Calculated properties

Cu3 Ga3 P8 S4 Si5 (I-4)
functional: derived from a search for surface states (r²SCAN)
remark: may differ on a face or cut of like energy; a learned potential puts a cut that couldn't be used 0.13 J/m² lower
semilocal Eg(surface)/Eg(bulk): 0.00 %